Calculated properties

formula & case & theory & remark & areal density of contacts from the film's Zr to the electrode's Ir [per nm²] & shortest length of contacts from the film's Zr to the electrode's Ir [Å] & mean length of contacts from the film's Zr to the electrode's Ir [Å] \\
\hline
ferroelectric o-phase (Pca21) Hf$_{0.5}$Zr$_{0.5}$O$_{2}$ (001) layer between two grounded O-terminated IrO$_{2}$ (100) contacts & 8 cation planes thick, ordered alloy, rutile IrO2 strained to fit the film, abrupt single-domain model, polarization counted from cubic fluorite, with 1/2 O added and 1/2 H added for each outermost cation at its top interface, polarized away from the top interface, at the interface that the polarization points away from & r²SCAN+rVV10 & not checked against measurements; the film reconstructed here & 5.0 & 3.22 & 3.47 \\
short-circuited Ir(111)/Hf$_{0.5}$Zr$_{0.5}$O$_{2}$(111)/Ir(111) capacitor with the film in the ferroelectric Pca2_1 phase & 6 cation planes thick, ordered alloy, fcc Ir strained to fit the film, abrupt single-domain model, polarization counted from cubic fluorite, with 1/2 N added for each outermost cation at its top interface, polarized toward the top interface, at the interface that the polarization points away from & r²SCAN+rVV10 & not checked against measurements & 13.3 & 3.07 & 3.40 \\